Simulation summary

H_i defect in amorphous In-Zn oxide, cation ratio In:Zn = 1:3 / HSE06 (remark: a learned potential made the glass; the activation energy is too high, to judge by measurements) / standard deviation over samples of the long-range migration barrier from the deepest site (charge +1): 0.18 eV